Computed values

Task: estimate the r²SCAN+rVV10 result for acetylacetone (enol) adsorbed on Si(100)-(2×1), with one Br on each dimer atom (coverage 0.85 per nm², intact).
Answer: closest nonbonded contact between adsorbate C and surface Br 3.26 angstrom